Calculated properties

Crystal  Case  Functional  Remark  Surface stress along the cell's 5.21 Å edge (positive if tensile) [N/m]  Surface stress perpendicular to the cell's 5.21 Å edge (positive if tensile) [N/m]  Magnitude of the shear surface stress along the cell's 5.21 Å edge [N/m]
free-standing (100) slab of monoclinic (P21/c) Hf₀.₅Zr₀.₅O₂ with 6 cation layers  Hf and Zr in alternate planes, with 2 × (O replaced by NH) on each face per 27 Å² cell  r²SCAN+rVV10  not checked against measurements  -0.72  -1.49  0.00